First-principles data

With HSEsol, we obtain for Sc4SiGeS2 (I-4m2) a density of states within about 0.2 eV of the Fermi energy of 0.133 states/eV per atom.